HSE06 hybrid DFT predicts that the (110) Zn2CoSc3 surface in P4/mmm (6.8 Å thick layer) has a calculated band gap of 0.00 eV.